Calculated properties

crystal, symmetry, method, result
CsRbYTlCl6, F-43m, GGA-PBEsol, density 3.442 g/cm³; mean distance to the nearest neighbour 2.909 Å; lattice constant a 11.18 Å; mean distance from the Y site to its 6 nearest neighbours 2.598 Å
HfZrTi2S8, Cmm2, GGA-PBE, density 3.999 g/cm³; mean distance to the nearest neighbour 2.397 Å; lattice constant a 8.492 Å; lattice constant b 8.501 Å; lattice constant c 7.155 Å; mean distance from the S site to its 3 nearest neighbours 2.493 Å